Calculated properties

At the TM level, Al2B6N5P3 [P3m1] shows an energy at which optical absorption first reaches 10 per micrometre of 3.405 eV, an optical reflectance for 589 nm light of 23.25 %, a refractive index at 589 nm of 2.862, a 589 nm extinction coefficient of 0.032, a refractive index at 193 nm of 3.046 and a 193 nm extinction coefficient of 1.520.